Calculated properties

compound, symmetry, functional, E_form [eV/atom]
Zn4Hg4TeSSe6, "Pm, #6", HSE, -0.54
Lu2MoWN6, R3, r²SCAN, -1.12